Task: estimate the r²SCAN+rVV10 result for HNCO on α-cristobalite SiO$_2$(101) with 4.9 single silanols per nm² (molecular adsorbate, areal density 0.61 nm⁻²) (remark: this method missed its lab check; at best metastable, as a reacted form is lower in r2SCAN+rVV10).
Answer: adsorption energy (negative if bound) -0.56 eV

Q: What does RPBE-D3//r²SCAN+rVV10 give for OH/a-InGaZnO$_4$, clean amorphous surface (molecular adsorbate, areal density 0.86 nm⁻²) (remark: not checked against measurements; the gap nearly closes, so it's sensitive to the cell and method; one small patch, and a learned potential made the glass)?
A: The adsorption energy (negative if bound) is -1.83 eV.

Q: What does r²SCAN+rVV10//rev-vdW-DF2 give for CH$_3$N(CH$_3$)CH$_2$CHCH$_2$* on Al-terminated θ-CuAl$_2$(001) (remark: the same calculation in rev-vdW-DF2 missed its lab check)?
A: The adsorption energy (negative if bound) is -2.05 eV and the formation energy (against CH4(g), NH3(g) and H2(g)) is 3.96 eV.

Task: estimate the RPBE//rev-vdW-DF2 result for SiBr$_3$Cl adsorbed on the Si-terminated (10-11) surface of hexagonal MoSi$_2$ (remark: the same calculation in rev-vdW-DF2 missed its lab check).
Answer: adsorption energy (negative if bound) 0.27 eV and formation energy (against HCl(g), SiH4(g), HBr(g) and H2(g)) -2.39 eV

Q: What does RPBE-D3//r²SCAN+rVV10 give for SiMe4 adsorbed on fluorinated monoclinic ZrO2(-111), with 18.0 F per nm² (molecular adsorbate, areal density 0.75 nm⁻²) (remark: not checked against measurements; the surface is metastable, as it has a lower form)?
A: The adsorption energy (negative if bound) is -0.35 eV.

Q: What does vdW-DF2 give for acetone adsorbed on bare Ir(111) (molecular adsorbate, areal density 0.98 nm⁻²) (remark: the same calculation in r2SCAN+rVV10 missed its lab check)?
A: The adsorption energy (negative if bound) is -0.50 eV.

Q: What does r²SCAN+rVV10 give for acetylacetone (enol) adsorbed on amorphous Al2O3 with 7.2 F per nm² (molecular adsorbate, areal density 0.90 nm⁻²) (remark: not checked against measurements; one small patch, and a learned potential made the glass; the surface is metastable, as it has a lower form)?
A: The adsorption energy (negative if bound) is -1.98 eV.

Task: estimate the RPA@PBEsol//r²SCAN+rVV10 result for SiCl$_4$ on monoclinic HfO$_2$(001) after fluorination to 7.6 bridging F per square nanometre (molecular adsorbate, areal density 0.95 nm⁻²) (remark: not checked against measurements; one of several forms of this termination; the surface is metastable, as it has a lower form; at best metastable, as a reacted form is lower in r2SCAN+rVV10).
Answer: adsorption energy (negative if bound) -0.41 eV